intermetallic Ba5Au4In (P4/mmm, tetragonal) by r²SCAN -> L* 73, CIELAB a* -1, b* value 8, CIE 1976 a,b chroma 8